DFT results

Crystal & Space group & Case & Method & Remark & Result & measured \\
\hline
O$_{3}$PoRa & Imma, #74 & - & HSE06 with spin-orbit coupling & - & SOC-included electronic gap at the HSE06 level 0.99 eV; E$_{inv}$ (HSE06, negative for inverted bands) -2.07 eV; HSE06 topological band gap 0.99 eV & - \\
CdAs2 & I4122 & - & r2SCAN+rVV10 & - & theoretical density 5.83 g cm⁻³; decomposition energy (negative if stable) -25 meV/atom; cohesive energy (E$_{coh}$) 2.62 eV per atom & density = 5.8 g/cm³ (tetragonal) \\
In$_{2}$Se$_{2}$Te & Cc, #9 & start: r²SCAN & G0W0 from r2SCAN & - & minimum direct G0W0 band gap (r2SCAN starting point) 1.85 eV; smallest vertical gap minus band gap by single-shot GW on r2SCAN orbitals 0.00 eV & - \\
Cl$_{2}$NbS$_{2}$ & C2/m, #12 & - & r2SCAN+rVV10 & - & frequency of the lowest-lying optic mode at the zone centre 95 cm⁻¹; frequency of the highest optical mode at the Γ point (LO–TO splitting included) 599 cm⁻¹ & - \\
LaCdTl & P-62m & - & DFT (r2SCAN) & - & magnetization M 0.00 Bohr magnetons per atom & - \\
CaF$_{6}$LaNa & P3, #143 & temperature: 300 & Boltzmann equation in r2SCAN & - & r2SCAN direction-averaged lattice thermal conductivity κ$_{L}$ at 300 K 2.3 W/m·K & - \\
BMgPbPd$_{6}$ & P4/nmm, #129 & - & a learned potential, at 300 K with vibrations, on a structure that the potential relaxed and DFT didn't & - & vibrationally corrected equilibrium volume at 300 K (machine learning interatomic potential) 14.99 Å³ per atom & - \\
Ir$_{2}$LiZn$_{2}$ & R-3m, #166 & - & r2SCAN+rVV10, from the optical spectrum & - & intraband plasma frequency 5.27 eV & - \\
ThTe & Pm-3m & - & linear response in PBEsol & - & EPC constant λ 0.11 & - \\
LiSc2Cd4Al & P4/mmm & - & DFT (PBEsol) & - & mean atomic volume 19.1 Å³ per atom & - \\
IBr & Cmcm & - & HSE06+D3 & - & theoretical VBM–CBM gap 2.39 eV & - \\
MgCrO4 & Cmcm & temperature: 300 & Boltzmann equation in r2SCAN & - & r2SCAN direction-averaged lattice thermal conductivity κ$_{L}$ at 300 K 9.8 W/m·K & - \\
HoIn$_{7}$Na & P4/mmm, #123 & - & DFT (r2SCAN) & 4f moments left out & magnetization M 0.00 Bohr magnetons per atom & - \\
MoTi & I4/mmm, #139 & - & BEEF-vdW & - & ΔE$_{f}$ -0.06 eV per atom & - \\
KLaMo$_{2}$O$_{6}$ & Fm-3m, #225 & - & DFT (r2SCAN) & - & theoretical density 6.17 g cm⁻³; decomposition energy (negative if stable) 71 meV/atom; cohesive energy (E$_{coh}$) 5.81 eV per atom; DOS at E$_{F}$ 0.28 per eV per atom & - \\
Ta3TeSe5 & P3m1 & - & r2SCAN+rVV10 & - & mean atomic volume 22.9 Å³ per atom & - \\
Cs$_{2}$F$_{6}$InTl & Fm-3m, #225 & - & hybrid DFT (HSE06) & - & ΔE$_{f}$ -2.62 eV per atom & - \\
BF$_{6}$HRb$_{2}$ & R3m, #160 & - & the Bethe-Salpeter equation for an X-ray absorption spectrum (on r2SCAN's bands) & - & X-ray absorption cross section at the first maximum of the boron K edge from the Bethe–Salpeter equation 17.804 Mb & - \\
K4Ta4Si3O18 & P-43m & - & r2SCAN, for one domain at 0 K & - & magnitude of the longitudinal piezoelectric coefficient d$_{33}$ along c 0.0 pC/N & - \\
Ge$_{2}$PdPtSe$_{2}$ & P2$_{1}$, #4 & - & r2SCAN+rVV10 & - & static dielectric constant ε$_{0}$ 31.8 & - \\
H$_{3}$V$_{8}$ & I-4m2, #119 & - & DFT (r2SCAN) & - & magnetization M 0.00 Bohr magnetons per atom & - \\
CuRbS$_{4}$Y$_{2}$ & Cmcm, #63 & - & hybrid DFT (HSE06) & - & ΔE$_{f}$ -1.86 eV per atom & - \\
Zr2SnO5 & P21/c & - & hybrid DFT (HSE06) & - & theoretical smallest direct gap 1.84 eV & - \\
HfSeI2 & C2/m & - & DFT (PBE) & - & mean atomic volume 42.4 Å³ per atom & - \\
HgNa & I4/mmm, #139 & - & r2SCAN, from the optical spectrum & - & intraband plasma frequency 6.07 eV & - \\
SSe$_{2}$ & C2, #5 & - & DFT (r2SCAN) & - & m*$_{DOS}$,e 0.42 m_e; minimum directional electron effective mass 0.16 m_e; electron effective mass in the heaviest direction 0.42 m_e; energy of the next band above the CBM at the same k-point, relative to the CBM 1.62 eV; valence-band DOS effective mass 2.96 m_e; effective hole mass m$_{h}$* along the direction of smallest mass 0.25 m_e & - \\
LaH$_{2}$ (lanthanum dihydride) & P-62m, #189 & - & DFT (r2SCAN) & - & maximum magnetic moment on an individual atom 0.12 μ_B; μ_0M_s 0.13 T; abs((N_↑ − N_↓)/(N_↑ + N_↓)) at E$_{F}$ 19 % & - \\
MoPZr & P-62m, #189 & - & DFT (PBE) & - & magnetization M 0.00 Bohr magnetons per atom & - \\
LaO$_{6}$TeTl & P312, #149 & - & DFT (r2SCAN) & - & m*$_{DOS}$,e 0.50 m_e; minimum directional electron effective mass 0.48 m_e; electron effective mass in the heaviest direction 0.61 m_e; energy of the next band above the CBM at the same k-point, relative to the CBM 2.15 eV; valence-band DOS effective mass 13.19 m_e; effective hole mass m$_{h}$* along the direction of smallest mass 5.32 m_e & - \\
TlPaO4 & C2/c & - & DFT (r2SCAN) & - & theoretical VBM–CBM gap 2.16 eV & - \\
RbIClF & P21/m & - & r2SCAN+rVV10 & - & ΔE$_{f}$ -1.65 eV per atom & - \\
HSi$_{3}$ & P-3m1, #164 & - & r2SCAN+D3 & - & mean atomic volume 17.9 Å³ per atom & - \\